DFT results

Task: estimate the rev-vdW-DF2//r2SCAN+rVV10 result for the reaction O-[C3H9Si]* + Ta(NMe2)5 → O-Ta(NMe2)4* + [C3H9Si]NMe2 (Ta(NMe2)5 = pentakis(dimethylamido)tantalum) at a full inhibitor layer of (dimethylamino)trimethylsilane (bound by SiMe3(NMe2) + H* → SiC3H9* + C2H7N; 0.7 per nm²) on model SiOCH: methylated a-SiO2, 2.8 Si-CH3 nm⁻², 1.4 OH nm⁻² (A = 1.45 nm² per cell) (remark: not checked against measurements; a higher saddle may lie on the way; from a constrained structure, not a true saddle; one patch of a glass that a learned potential made; the slab may have a lower form).
Answer: energy of the transition state with respect to the separated reactants 1.98 eV and energy barrier with respect to the adsorbed state 2.68 eV

Task: estimate the r2SCAN+rVV10//rev-vdW-DF2 result for the reaction Ti(CH3)F3* → TiF3* + CH3* on Al-terminated Al3Ti(110) (remark: this method puts whole depositions too far uphill; may include the slab's own magnetism).
Answer: ΔE_rxn (species adsorbed separately) 0.63 eV

Task: estimate the PBE0-D3(BJ) on r2SCAN+rVV10 geometries result for the reaction P-O + HF → P-F + H-O of one molecule with one P-O bond in phosphosilicate glass (PSG) with P:Si = 1:8 (Si32P4O74 model) (for one 1.58 Å P–O bond chosen for a low-energy transition state, attacked P bonded to 4 O, leaving O bonded to 1 P and 1 Si with a bond angle of 137°) (remark: barely checked against measurements; the glass is a bond-switching model; other bonds change too; probably about 0.2 eV too low, to judge by coupled cluster on molecules; the highest of 2 saddles; the H passes by way of another atom; a higher saddle may lie on the way).
Answer: reaction barrier measured from the free molecule and the empty glass 0.73 eV and energy barrier relative to the most stable pre-reaction complex at the bond 1.42 eV

Task: estimate the HSE06 result for substitutional As on the O site (As(O)) in beta-Ga2O3 [C2/m, no. 12] (4i site, CN = 3 (Ga), mean d = 1.87 Å).
Answer: d_min(As–O), q = +5 1.78 angstrom, As dopant offset from the lattice site at q = +5 1.50 angstrom, d_min(As–O), q = +1 1.92 angstrom, As dopant offset from the lattice site at q = +1 0.44 angstrom, d_min(As–Ga), q = -1 2.23 angstrom and As dopant offset from the lattice site at q = -1 0.62 angstrom

Task: estimate the r2SCAN result for substitutional Ag on the Ga site (Ag(Ga)) in GaN.
Answer: d_min(Ag–N), q = -2 2.20 angstrom and Ag dopant offset from the lattice site at q = -2 0.15 angstrom

Q: What does HSE06 on r2SCAN+rVV10 geometries give for monoclinic ZrO2, space group P21/c, doped with scandium (6.25% of cation sites) and containing 1.56% compensating oxygen vacancies (in-plane lattice fixed to the polar phase's (111) plane at -1% biaxial strain, most stable orientation of this phase, one Zr30Sc2O63 special quasirandom structure) (remark: not checked against measurements; the monoclinic phase is strongly distorted)?
A: The highest occupied level relative to that of the polar Pca2_1 film, aligned at the anions is -0.13 eV and the lowest unoccupied level relative to that of the polar Pca21 film, aligned at the anions is 0.18 eV.

Task: estimate the scalar-relativistic ωB97M-V result for a free pair of neutral calcium and rhodium atoms (lowest-lying state found, measured from the free-atom dissociation limit) (remark: not checked against measurements).
Answer: interaction energy at a separation of 0.25 Å 9397.6 eV, interaction energy at a separation of 0.3 Å 6268.5 eV, interaction energy at a separation of 0.35 Å 4245.7 eV, interaction energy at a separation of 0.4 Å 2955.6 eV, interaction energy at a separation of 0.45 Å 2128.2 eV and interaction energy at a separation of 0.5 Å 1570.9 eV

Q: What does ωB97M-V//ωB97X-D3(BJ) give for formation of the Rh(O2CH)2⁻ product ion from gas-phase Rh(O2CH)3⁻ by O2CH loss (remark: not checked against measurements)?
A: The 0 K dissociation energy is 3.50 eV.

Q: What does LDA give for (La, Sc) co-doped Ruddlesden-Popper Sr3Ti2O7 (2 La on Sr sites and 2 Sc on Ti sites per 2 formula units) (lowest arrangement found, stress-free, space group P-1, the ideal Ruddlesden-Popper cell's axes a ≤ b) (remark: not checked against measurements)?
A: The cell parameter a is 3.929 angstrom, the cell length b is 3.955 angstrom, the c is 20.040 angstrom, the volume per formula unit is 155.72 Å³, the average M–X–M angle between connected octahedra is 167.1 deg and the maximum deviation from 90° of the angles between lattice vectors is 0.3 deg.

Q: What does r2SCAN+rVV10 give for silicon-alloyed rutile TiO2 containing 1 Si in place of Ti per 8 formula units (stress-free, space group C2/m, the ideal rutile cell's axes a ≤ b) (remark: this method missed its lab check; undoped rutile TiO2 comes out much too soft)?
A: The soft-mode frequency along the a axis is 171 cm⁻¹, the soft-mode frequency along the b axis is 171 cm⁻¹, the frequency of the c-polarised soft phonon is 125 cm⁻¹, the relative contribution of the soft mode to the lattice dielectric constant along a is 0.24, the b-axis soft-mode contribution normalized to the b-axis ionic dielectric constant is 0.24 and the proportion of the ionic dielectric response along c arising from the soft phonon is 0.37.

Q: What does harmonic transition-state theory on optB88-vdW//rev-vdW-DF2 give for the reaction NiCp(NO)* + H* → Ni(NO)* + CpH* on Al/Ni-terminated NiAl(110) (remark: the same calculation in rev-vdW-DF2 missed its lab check on barriers; the saddle is only one stage's, and another may be higher; DFT didn't follow the whole path)?
A: The log10 k_fwd (s⁻¹ per site, unit coverages) at 200 °C is -6.5, the log10 k_fwd (s⁻¹ per site, unit coverages) at 300 °C is -2.9, the log10 k_fwd (s⁻¹ per site, unit coverages) at 400 °C is -0.3 and the log10 of the site-normalized backward rate constant in s⁻¹ at unit coverages, 300 °C is 10.8.

Q: What does HSE06 ΔSCF on r2SCAN geometries give for an O atom (neighbours Ga at 1.82 Å (which has 5 O), Zn at 1.87 Å (4 O), Zn at 1.95 Å (5 O)) in amorphous indium gallium zinc oxide with an atomic ratio of In:Ga:Zn = 2:1:2 (non-defective cell, melt-quench realization 2) (remark: not checked against measurements; a learned potential made the glass)?
A: The ΔEB(O 1s) with respect to the pristine-film O average is -0.19 eV.

Q: What does r2SCAN give for an O atom (bonded to 2 Ga and 1 Zn; 3.34 Å from the defect) at an O vacancy holding one H (charge -1; as H on metal; the missing O was bonded to 3 In and 1 Ga; nearest metals Ga at 2.3 Å, In at 2.3 Å, In at 2.4 Å, In at 2.5 Å and Zn at 3.1 Å) in amorphous indium gallium zinc oxide with an atomic ratio of In:Ga:Zn = 1:2:1 (remark: not checked against measurements; a learned potential made the glass; it may ionize in a larger cell; metals trap two of the electrons, and in HSE06 such forms are almost never as stable as charge +1; includes a lasting rearrangement of the glass; without the cell's charged background, about 0.2 eV higher per unit of positive charge; with the core hole its sign may differ)?
A: The initial-state O 1s binding energy relative to the average for oxygen in the defect-free film is -0.57 eV and the defect-induced initial-state shift in the O 1s binding energy of the same atom is 0.06 eV.

Q: What does RPBE//rev-vdW-DF2 give for CH3N(CH2)CH3* → CH3N(CH)CH3* + H* on Al/Co-terminated CoAl(110) (remark: not checked against measurements)?
A: The ΔE_rxn (species adsorbed separately) is -0.29 eV.

Task: estimate the r2SCAN with semicore states result for an O atom (bonded to 4 In at 2.17 to 2.22 Å) in In2O3 in the amorphous state (non-defective cell, melt-quench realization 4) (remark: such values missed their lab check; a learned potential made the glass).
Answer: ¹⁷O QCC (C_Q) -2.07 MHz

Task: estimate the B2GP-PLYP-D3(BJ)//ωB97X-D3(BJ) result for the electron-attachment-induced cleavage of vapor-phase CH2FCHF into neutral C2H3F and the atomic fluorine anion (parent molecule: 1,2-difluoroethyl radical) (remark: not checked against measurements).
Answer: thermodynamic threshold (T = 0 K) -1.42 eV

Q: What does a collision-limit estimate on r2SCAN-D4//PBE0-D3(BJ) give for the gas-phase reaction Cu(hfac)(CO) → Cu(hfac) + CO (hfac: hexafluoroacetylacetonato) (remark: not checked against measurements)?
A: The upper limit of log10 k∞ (k∞ in s⁻¹) at 200 °C is -4.5, the upper limit of log10 k∞ (k∞ in s⁻¹) at 300 °C is -0.6 and the upper limit of log10 k∞ (k∞ in s⁻¹) at 400 °C is 2.1.

Q: What does RPBE//rev-vdW-DF2 give for the elementary step CH3N(CH3)CH2CHN(CH2)CH3* + * → CH3N(CH3)CH2CHN(CH2)CH2* + H* on NiSi2(111) with Si termination (remark: not checked against measurements)?
A: The ΔE_rxn (species adsorbed separately) is -0.30 eV.

Q: What does binary-encounter-Bethe (BEB) theory on Hartree-Fock orbitals with an ωB97M-V threshold give for gaseous RhMeCl (name: chloro(methyl)rhodium) (remark: not checked against measurements; Hartree-Fock's electronic state may differ from DFT's)?
A: The total ionisation cross section σ_ion for 10 eV electrons is 0.158 Å², the total ionisation cross section σ_ion for 12 eV electrons is 0.755 Å², the total ionisation cross section σ_ion for 15 eV electrons is 2.25 Å², the total ionisation cross section σ_ion for 20 eV electrons is 4.95 Å², the total ionisation cross section σ_ion for 30 eV electrons is 8.50 Å² and the total ionisation cross section σ_ion for 50 eV electrons is 11.4 Å².

Q: What does r2SCAN give for monoclinic (P21/c) HfO2 with Ti on 25% of the cation sites (stress-free, one quasi-random Hf24Ti8O64 cell)?
A: The εr^S (static, mean) is 22.3, the minimum principal value of the static relative permittivity tensor at fixed strain is 16.7, the intermediate principal clamped static permittivity ε^S is 22.8 and the maximum principal static dielectric constant, strain-clamped is 27.4.

Task: estimate the DD-RSH-CAM result for a B interstitial (B(i)) in cuprite (Cu2O) (remark: this charge state isn't settled).
Answer: d_min(B–O), q = +1 1.25 angstrom, d_min(B–O), q = 0 1.29 angstrom and d_min(B–O), q = -1 1.35 angstrom

Q: What does HSE06 on r2SCAN geometries give for a Zn atom (bonded to 4 O; 2.64 Å from the defect) at interstitial H (charge +1; as a hydroxyl; nearest metals Zn at 2.4 Å, Zn at 2.5 Å, Zn at 2.5 Å, Zn at 2.6 Å and Ga at 2.8 Å) in amorphous indium gallium zinc oxide with an atomic ratio of In:Ga:Zn = 1:3:6 (remark: such values missed their lab check; a learned potential made the glass)?
A: The zinc-67 quadrupolar coupling C_Q is 29.0 MHz.

Task: estimate the RPBE result for a 2-atom Ag cluster on TiN(111), with a full layer of NH in the places of the next N (unreacted with the surface) (remark: the same calculation in r2SCAN+rVV10 missed its lab check; the flat form may be barely stable, or a saddle; an idealized termination).
Answer: energy of the heaped or upright form less the flat-lying form -0.01 eV

Task: estimate the r2SCAN result for one additional H atom incorporated in an amorphous Ir45Ta55 matrix (one structural model, energetically preferred site, distances to Ta: 1.95, 1.95, 1.98 Å) (remark: a learned potential made the glass).
Answer: vibration frequency of the softest of the three hydrogen modes in a static host 995 cm⁻¹, vibrational wavenumber of H in the frozen host (intermediate of three modes) 1182 cm⁻¹ and vibrational frequency ν_max of H (highest of 3 modes, fixed host) 1357 cm⁻¹